DFT results

* AlVFe$_2$ [Fm-3m]: r²SCAN ΔH$_f$ -0.26 eV atom⁻¹
* PbY$_2$Te [I4$_1$/amd]: r2SCAN+rVV10 ΔH$_f$ -1.23 eV atom⁻¹